First-principles data

At the r2SCAN level, CHfNTa [R3m] shows a resistivity from phonons at 300 K (along c) of 35.74 μΩ cm, an electron-phonon coupling constant λ of 0.841 and an electrons' mean free path at 300 K of 3.872 nm.
At the r2SCAN level, AlB2-type ScB2 [P6/mmm] (remark: doubtful: two programs disagree under PBEsol) shows a resistivity from phonons at 300 K (along c) of 9.270 μΩ cm. Experimentally, it has a resistivity of 55 μΩ cm.
At the PBEsol level, BaMgZn [P4/nmm] (remark: doubtful) shows a resistivity from phonons at 300 K (along c) of 140.1 μΩ cm.
At the PBEsol level, CdSiSr [P6₃/mmc] (using the SrAgSi cell parameters) (remark: doubtful) shows a resistivity from phonons at 300 K (along c) of 249.1 μΩ cm and an electrons' mean free path at 300 K of 4.238 nm.
According to PBEsol, B₄VZr [P6/mmm] (superlattice, 1/1 stacking) has a resistivity from phonons at 300 K (along c) of 10.67 μΩ cm, an electron-phonon coupling constant λ of 0.322 and an electrons' mean free path at 300 K of 12.31 nm.
According to PBEsol, CuLa₂O₂ [I4/mmm] (using the La₂ZnO₂ cell parameters) has a resistivity from phonons at 300 K (along c) of 802.6 μΩ cm and an electron-phonon coupling constant λ of 0.583.
At the r2SCAN level, CScTeY [P6̄m2] (using the YScCSe cell parameters) (remark: doubtful) shows a resistivity from phonons at 300 K (along c) of 117.5 μΩ cm.
At the r2SCAN level, Ta2AuAl [P4/mmm] shows a resistivity from phonons at 300 K (along c) of 66.30 μΩ cm, an electron-phonon coupling constant λ of 0.343 and an electrons' mean free path at 300 K of 7.574 nm.
At the r2SCAN level, Ta2AuZn [P4/mmm] shows a resistivity from phonons at 300 K (along c) of 28.42 μΩ cm and an electron-phonon coupling constant λ of 0.696.
According to PBEsol, GaPd₂Y₃ [P4/mmm] (remark: doubtful) has a resistivity from phonons at 300 K (along c) of 38.06 μΩ cm.
At the r2SCAN level, YNi2Cu4 [I4/mmm] (on the lattice of YNi2Zn4) shows a resistivity from phonons at 300 K (along c) of 34.16 μΩ cm, an electron-phonon coupling constant λ of 0.241 and an electrons' mean free path at 300 K of 9.111 nm.
According to PBEsol, Ge₂IrMg₄Rh [P6̄m2] (remark: doubtful) has a resistivity from phonons at 300 K (along c) of 133.3 μΩ cm.
According to PBEsol, PtIr2 [P-3m1] has a resistivity from phonons at 300 K (along c) of 8.288 μΩ cm, an electron-phonon coupling constant λ of 0.434 and an electrons' mean free path at 300 K of 7.089 nm.
According to PBEsol, HfTa2Zr3N6 [P-6m2] (remark: doubtful) has a resistivity from phonons at 300 K (along c) of 18.36 μΩ cm.
At the r2SCAN level, CN₄Ta₃Zr₂ [P3m1] (using the Ta₃Nb₂CN₄ cell parameters) (remark: doubtful) shows a resistivity from phonons at 300 K (along c) of 404.8 μΩ cm.
According to PBEsol, AlB2-type HfB2 [P6/mmm] (remark: doubtful: two programs disagree under PBEsol) has a resistivity from phonons at 300 K (along c) of 5.509 μΩ cm. As measured, HfB2 (P6/mmm) has a resistivity of 9 μΩ cm (hexagonal).
At the PBEsol level, IrMg₄PtSi₂ [P6̄m2] (remark: doubtful) shows a resistivity from phonons at 300 K (along c) of 276.0 μΩ cm.
At the r2SCAN level, Ag₂CdPt [P6̄m2] shows a resistivity from phonons at 300 K (along c) of 8.562 μΩ cm and an electrons' mean free path at 300 K of 20.60 nm.